First-principles data

Mn<sub>2</sub>Ir<sub>2</sub>Al (I4/mmm), pair: Al Mn
functional: a learned potential
cost of the cheapest exchange of two atoms by a learned potential, in cells that it relaxed and DFT didn't: 0.21 eV
height of the lowest other order in the smallest cells, or in any if it lies clearly below the crystal, by a learned potential, in cells that it relaxed and DFT didn't: 62 meV per atom

KGe<sub>2</sub>N<sub>3</sub> (Cmc2<sub>1</sub>), start: r²SCAN
functional: GW (G0W0@r2SCAN)
computed band gap: 3.57 eV

NiMoO(PO<sub>4</sub>) (C2/c)
functional: r2SCAN+U
largest atomic moment: 1.73 μB
magnetisation: 0.00 T
lead of parallel spins over the best other order: -31 meV per magnetic atom

ThMnCoSb2 (I4/mmm)
functional: r²SCAN
magnetic moment: 0.00 μB/atom